r2SCAN on r2SCAN+rVV10 geometries run on bare Ru(0001) slab, Hf atom (bonded to 4 Cl, and to 2 Ru of the surface) of intact adsorbed HfCl4, coverage 0.99 per nm² finished: ground-state partial charge on Hf from Bader analysis = 2.04 e, net Bader charge of the core-ionized hafnium atom, core-hole charge included = 1.77 e, ΔN_Bader of the adsorbate (core-hole state minus ground state, overestimates charge transfer) = 1.08
PBEsol run on wurtzite AlN with Ca on 8.33% of the cation sites and Ta on 4.17% of the cation sites, stress-free, one quasi-random Al42Ca4Ta2N48 cell, single domain (remark: the same calculation in r2SCAN+rVV10 missed its lab check) finished: d33 piezoelectric coefficient = 9.6 pm/V, d31 piezoelectric coefficient = -3.8 pm/V, d15 piezoelectric coefficient = -3.7 pm/V, film piezoelectric modulus d33,f under substrate clamping, along c = 6.40 pm/V
r2SCAN+rVV10 run on polar orthorhombic Pca2₁ Hf₀.₅Zr₀.₅O₂ with Al on an Hf site paired with a vacant O site at the 180° domain wall on (010), with the tetragonal pattern kept and the polar layers in register, cations ordered in planes that alternate along c, charge +1, defect at (0, 0, 0) and (0.25, -0.25, 0.25) of the non-polar parent's cell, 3-fold O site, one defect per 53 Å² of wall finished: distance from Al to its nearest bonded neighbor at the lowest-energy domain-wall site = 1.82 Å, Al Bader charge at the energetically favored wall site = 2.59 e, shortest bond length of Al in the energetically favored domain = 1.82 Å, Bader partial charge of the aluminum atom in its preferred domain = 2.59 e
rev-vdW-DF2 run on fluorine incorporated at one Al lattice site 1.1 Å beneath the Al₃Ti(110) surface (Al-terminated), F relaxes off the site (remark: this method missed its lab check on pure metals) finished: E_f(F_Al) vs. HF(g) − 0.5 H₂(g) and solid Al = 0.55 eV, segregation energy relative to the equivalent site 4.0 Å below the surface (negative if this site is favored) = -1.00 eV
r2SCAN+rVV10 run on bare Si(100), with buckled dimers (p(2×2)), surface Si atom (bonded to 3 Si, and to B of the adsorbate; 0.2 Å below the adsorbate-free surface's top heavy atom) beside reacted B2H6 (rearranged), coverage 0.85 per nm² (remark: other products may be lower) finished: lower end of the Si–Si bond-length range = 2.36 Å, maximum Si–Si bond length = 2.37 Å, surface–adsorbate Si–B bond length = 2.03 Å
ωB97M-V//ωB97X-D3(BJ) run on gas-phase ion-pair formation e⁻ + MoO2(OEt) → MoO2⁻ + OEt⁺ (rearranged) + e⁻ (remark: not checked against measurements) finished: thermochemical threshold Eth(0 K) = 8.58 eV
r2SCAN run on Al-terminated θ-CuAl2(101) with a flat, clean surface, cut with its top layer 1.19 Å above the next (Al) layer, primitive surface cell finished: Δd12 = -36.9 %
r2SCAN run on indium monophosphide (F4̄3m, #216), in shear on (110) along [1-10], other stresses relaxed finished: separation of the indium–phosphorus neighbours most extended by the load when sheared to 38.5% strain = 2.596 Å, separation of the indium–phosphorus neighbours most extended by the load when sheared to 42% strain = 2.600 Å, separation of the indium–phosphorus neighbours most extended by the load when sheared to 45.5% strain = 2.605 Å, separation of the indium–phosphorus neighbours most extended by the load when sheared to 49% strain = 2.611 Å, separation of the indium–phosphorus neighbours most extended by the load when sheared to 52.5% strain = 2.616 Å, separation of the indium–phosphorus neighbours most extended by the load when sheared to 56% strain = 2.621 Å
PBEsol run on polar orthorhombic (Pca21) ZrO2 with Sr on 3.12% of the cation sites and compensating vacancies on 1.56% of the O sites, clamped to the polar phase's (111) plane at -3% biaxial strain, in its own lowest orientation, one quasi-random Zr31SrO63 cell (remark: not checked against measurements) finished: ΔE vs. polar Pca21 film = -0.4 meV per formula unit
r2SCAN+rVV10 run on substrate-free ZrO₂ film with a thickness of 4 cation layers, cut parallel to the (011) plane of the polar Pca21 crystal, polar axis c, with 3 H2O taken up on each face and 1 × (H⁺ taken off on the positive face and H⁺ added on the negative face) per 38 Å² cell (remark: not checked against measurements) finished: avg. O bond length (O CN = 3, negative polar face) = 2.11 Å, average Bader charge of O bonded to 3 cations at the negative polar face = -1.32 e, mean bond distance of OH with 1 neighboring cation at the surface with negative polarization charge = 2.09 Å, mean q_Bader of OH bound to 1 cation (P− surface) = -0.68 e, mean length of the bonds from OH to its 2 coordinating metal ions at the negative polar termination = 2.22 Å, average Bader charge of OH coordinated to 2 cations on the negatively polarized surface = -0.71 e
r2SCAN+rVV10//rev-vdW-DF2 run on the reaction cyclo[CH(O)CHCH2CH2CHCH]* → cyclo[CH(O)CHCH2CHCHCH]* + H* on Ir(211) (remark: not checked against measurements) finished: ΔEr (each adsorbed species calculated separately) = -0.89 eV
r2SCAN run on rutile SnO2 (P42/mnm), Nb on Sn's site next to Zn on Sn's site, charge -1 finished: Bader atomic charge at a single Sn site (distance to defect centre: 4.7 Å) = 2.58 e, Bader atomic charge at a single Sn site (distance to defect centre: 4.9 Å) = 2.58 e
B2GP-PLYP-D3(BJ)//ωB97X-D3(BJ) run on gaseous IrO3, name: iridium trioxide (remark: not checked against measurements; the double hybrid and the other functionals disagree) finished: VDE (anion) = 4.20 eV
HSE06 ΔSCF on r2SCAN+rVV10 geometries run on α-cristobalite SiO2(101) with 4.9 single silanols per nm², C atom (in C6H18HfN3OZn; bonded to 3 H and N; one of 6 alike) of the adsorbed product of the step Zn-O-H* + Hf(NMe2)4 → Zn-O-Hf(NMe2)3* + HNMe2 (earlier: ZnMe2 binds at O-H and loses Me as CH4, then H2O replaces the grafted group's Me with OH, releasing CH4), coverage 0.61 per nm² (remark: its lab check passed, but had no case like this; the product may have lower forms) finished: C 1s core-electron binding energy (CEBE) from the adsorbate-free substrate's vacuum level on a scale anchored to one measured line = 291.59 eV
transition-state theory on CCSD(T)//PBE0-D3(BJ) run on gas-phase reaction MoHF3 → MoF2 + HF (remark: not checked against measurements; a large T1 diagnostic; the products need a change of spin) finished: log10[k∞(200 °C)/s⁻¹] = -16.7, log10[k∞(300 °C)/s⁻¹] = -11.3, log10[k∞(400 °C)/s⁻¹] = -7.6
rev-vdW-DF2 run on AlH3(N(CH3)3) adsorbed on Al/Ni-terminated NiAl(110) precovered with 2.4 acac per nm², 1.64 nm² cell, acac: acetylacetonate (remark: this method missed its lab check on clean surfaces) finished: E_ads (negative if bound) = -1.79 eV
CCSD(T)//ωB97X-D3(BJ) run on the gas-phase dissociative electron attachment e⁻ + WO2Cl → WO2 + Cl⁻ (remark: not checked against measurements; some of this molecule's thresholds have a large triples correction) finished: thermochemical threshold Eth(0 K) = 1.23 eV
CCSD(T)//PBE0-D3(BJ) run on gas-phase reaction HCOOH → HCO + OH (remark: not checked against measurements) finished: molar reaction enthalpy at 298 K = 451.1 kJ mol⁻¹
rev-vdW-DF2 on r2SCAN+rVV10 geometries run on BPSG (Si₂₈B₆P₄O₇₅ model, Si:B:P = 14:3:2), reaction P=O + NH3 → P(NH2)-OH of one molecule with one P=O bond, at one 1.45 Å bond picked for a low transition state, with the attacked P bonded to O at 1.45, O at 1.56, O at 1.57 and O at 1.58 Å, and the double bond's O to P at 1.45 Å, the 1st of 2 such (remark: the same calculation in r2SCAN+rVV10 missed its lab check on reaction energies; the glass is a bond-switching model) finished: energy of the product minus that of the free molecule plus the empty glass = 0.39 eV
transition-state theory on rev-vdW-DF2//r2SCAN+rVV10 (no better than guessing on published processes) run on Cu₂O(100) (native Cu oxide model, 5.6 bridging OH/nm²) vs. methylated a-SiO₂ (SiOCH model, 2.8 Si-CH₃/nm² and 1.4 OH/nm²), initial uptake of bis(ethylcyclopentadienyl)ruthenium after the inhibitor ethanol (100 Pa; a layer with a one-molecule gap in each cell wherever it stays), precursor at 10 Pa (remark: this method missed its lab check on sticking probabilities; first steps on ideal surfaces, not a film's selectivity; one patch of a glass that a learned potential made; the slab may have a lower form; this approach missed its lab check on selectivity; uptake on SiOCH is rough; uptake on oxidised Cu is rough) finished: decades of uptake selectivity, oxidised Cu over SiOCH, at 250 °C = 1.0, decades of uptake selectivity, oxidised Cu over SiOCH, at 350 °C = 0.3
rev-vdW-DF2 run on reaction Mo(CH3C(O)CC(CH3)O)(acac)2* → Mo(acac)2* + CH3C(O)CC(CH3)O* on Mo(110), acac: acetylacetonate (remark: this method puts whole depositions too far uphill) finished: ΔEr (each adsorbed species calculated separately) = -1.32 eV
ωB97X-D3(BJ) run on gaseous PCl2⁻, singlet, anion of: phosphorus dichloride finished: E_ZPE = 0.065 eV
ωB97M-V/SMD//B3LYP-D4 with no outer waters run on C₁₀H₁₆N₂O₈ in an aqueous medium, singlet, protonated at amine N ×2 and carboxyl O ×2; ligand, in any protonation state: ethylenediaminetetraacetate finished: energy of the highest occupied molecular orbital = -10.020 eV, LUMO energy (may be a diffuse state) = 0.811 eV, continuum-model energy of solvation = -289.6 kJ mol⁻¹, dipole moment μ = 15.64 D
PBE0-D3(BJ)//ωB97X-D3(BJ) run on gas-phase dissociative ionization e⁻ + InBr3(py) → InBr2(py)⁺ + Br + 2 e⁻, py: pyridine (remark: not checked against measurements) finished: thermochemical threshold Eth(0 K) = 9.76 eV